crystal & symmetry & case & functional & remark & surface energy [J/m2] \\
\hline
Sc3O(11-20) & No. 182 & thickness t = 5.6 Å & PBEsol & - & 1.60 \\
MgMnSi & P4/nmm & (100) surface, 7.6 Å film & r2SCAN & doubtful & 1.38 \\